According to RPBE, grain boundary diffusion of Ti along the Σ7 (321)[-111] symmetric tilt boundary in fcc Al (remark: the same calculation in r2SCAN missed its lab check; metastable, as the host can rebuild around the defect) has an energy change on segregation from the lowest-energy site in bulk Al (negative if energetically favourable) of 0.01 eV.